Computed values

According to DFT-PBEsol, Hf diffusion along the Σ5(310)[001] STGB in fcc Cu (remark: the same calculation in r2SCAN missed its lab check) has a ΔE<sub>sub</sub> of Hf relative to the most stable Hf state there of 0.00 eV, a ΔE(Hf_Cu–V_Cu) vs. the lowest-energy Hf configuration there of 0.66 eV and a ΔE of the Hf interstitial or interstitialcy vs. the most stable Hf configuration there of 0.26 eV.